First-principles data

monoclinic KAg2Sb (space group P2_1/m) by DFT (PBEsol) -> formation enthalpy -0.2 eV atom⁻¹
orthorhombic Ca2TiO4 (space group Pbca) by DFT (r2SCAN) (remark: without LO-TO splitting) -> highest phonon wavenumber at q = 0 (without LO–TO splitting) 813 cm⁻¹
rhombohedral Ca5La4Pd6 (space group R3) by PET-OMat, Reuss's bound at 300 K, on a structure that the potential relaxed and DFT didn't -> bulk modulus in the Reuss approximation at room temperature computed with a machine-learned force field 40.9 GPa
monoclinic SrSbSeF (space group C2/m) by r²SCAN+rVV10 -> formation enthalpy -2.3 eV atom⁻¹
orthorhombic Yb3Ag11 (space group Amm2) by DFT (r2SCAN) -> net spin moment 0.0 μB per atom
rhombohedral KVW3O12 (space group R3) by DFT (r2SCAN) -> crystallographic density Dx 5.19 g/cc, energy relative to the most stable decomposition products 23 meV/atom, E_coh per atom 6.10 eV atom⁻¹
LiPd2CuH (space group P4/mmm) by DFT (PBEsol) -> electrical resistivity at 300 K 6 μΩ-cm
trigonal RbNaBe2(BO3)2 (space group P-3m1) by hybrid DFT (HSE06) -> calculated bandgap 4.9 eV
monoclinic Mg6V4O13(AsO4)2 (space group C2/m) by DFT (r2SCAN) -> crystallographic density Dx 3.51 g/cc, energy relative to the most stable decomposition products 5 meV/atom, E_coh per atom 5.39 eV atom⁻¹
orthorhombic NbOCl2 (space group Fddd) by r²SCAN+rVV10 -> atomic volume 22 Å³ per atom
monoclinic LiLa2O2(PO4) (space group P2/c) by DFT (r2SCAN) -> crystallographic density Dx 5.07 g/cc, energy relative to the most stable decomposition products 48 meV/atom, E_coh per atom 6.19 eV atom⁻¹
cubic BaP (space group Fm-3m) by DFT (r2SCAN) -> crystallographic density Dx 3.90 g/cc, E_coh per atom 3.50 eV atom⁻¹, DOS at the Fermi level 1.439 per eV per atom
hexagonal KAgSe (space group P6_3/mmc) by r²SCAN+rVV10 -> formation enthalpy -0.8 eV atom⁻¹
orthorhombic ordered SnTe0.5S0.5 (space group Pmn2_1) by DFT (PBE) -> crystallographic density Dx 5.52 g/cc, energy relative to the most stable decomposition products 43 meV/atom, E_coh per atom 3.28 eV atom⁻¹
hexagonal LaI3 (space group P6_3/m) by r²SCAN+rVV10 -> net spin moment 0.0 μB per atom
beta-NaFeO2-type LiGaS2 by DFT (r2SCAN) -> maximum zone-center phonon frequency without the nonanalytic correction 401 cm⁻¹, phonon frequency ω of the strongest Raman-active mode with 120 < ω < 400 cm⁻¹ 278 cm⁻¹, dS/dΩ of the strongest Raman line within 120–400 cm⁻¹ 399.7 10⁻⁹ per cm and steradian, total Raman dS/dΩ (non-LO modes, 120–400 cm⁻¹) 726.6 10⁻⁹ per cm and steradian, fraction of the full spectrum's integrated Raman intensity due to the strongest line from 120 to 400 cm⁻¹ 53 %